DFT results

crystal & space group & case & functional & calculated E$_{gap}$ [eV] \\
\hline
Al5 In1 N6 & P3m1, no. 156 & - & rev-vdW-DF2 & 1.38 \\
Ga4Al2P3As3 & Cm & +1% uniaxial strain along [010] & HSE06@PBE & 1.62 \\
C4 Er1 Ti1 & Pmmm, no. 47 & - & r2SCAN & 0.00 \\
C4 Si3 Zr1 & P3m1, no. 156 & - & r2SCAN & 0.92 \\